Calculated properties

With PBEsol, we obtain for Ru₄Co₄NiRh₃ [Fmm2] a mean separation ⟨d⟩ between rhodium and its 12 closest neighbors of 2.616 angstrom.

With PBEsol, we obtain for IrRhCo₁₀Ni₂ [Pm] a mean separation ⟨d⟩ between rhodium and its 12 closest neighbors of 2.556 angstrom and a mean separation ⟨d⟩ between iridium and its 12 closest neighbors of 2.553 angstrom.